Computed values

As measured, CuBr (F-43m) has an electronic permittivity of 4.4. CuBr (Fm3̄m) was studied in r2SCAN, where its electronic dielectric constant equals 6.90, its lowest zone-center optical phonon frequency equals 34 cm⁻¹, its top of the phonon spectrum at Γ with the LO–TO correction applied equals 115 cm⁻¹ and its mean infrared-active phonon frequency equals 34 cm⁻¹.

Within r2SCAN, KAu₂Sn₂ (P4/nmm) is found to have an integrated solar absorptance A_sol of an optically flat surface of 37 %, a plasmonic quality factor −ε1/ε2 at 555 nm of 0.19, a reflectance at 555 nm of 60 %, a visible light transmission (VLT) at 10 nm film thickness of 25 % and a 555 nm reflectivity contrast between light polarizations of 1 points.

Within PBEsol, Mg2Hg (P-62m) is found to have a ρ(300 K) for 8 nm × 8 nm wire of 20.7 μΩ-cm.

MgPt (Pm3̄m) was studied in r2SCAN, from the optical spectrum, where its Drude plasma frequency equals 7.61 eV.

Within r2SCAN, SrGeTeO₆ (P312) is found to have a calculated density of 5.24 g/cc, an energy relative to the most stable decomposition products of -58 meV/atom and an E_coh per atom of 4.75 eV/atom.

Within r2SCAN+rVV10, Na₃SCl (P6₃mc) is found to have a lowest zone-center optical phonon frequency of 32 cm⁻¹, a top of the phonon spectrum at Γ with the LO–TO correction applied of 304 cm⁻¹ and a mean infrared-active phonon frequency of 191 cm⁻¹.

SrMg₂Sn₂ (P4/nmm) (wavelength: 633, thickness: 10) was studied in r2SCAN+rVV10, where its smallest eigenvalue of the plasma frequency tensor equals 0.70 eV, its Ep,mid/Ep,max of the three principal plasma energies equals 1, its reflectance at 633 nm equals 42 %, its plasmonic quality factor −ε1/ε2 at 633 nm equals 0.00, its L* colour parameter equals 75 and its a* (CIE 1976 L*a*b*) equals -2.

Within rev-vdW-DF2, LuAsSe (P4/nmm) is found to have a net magnetization of 0.00 μB/atom.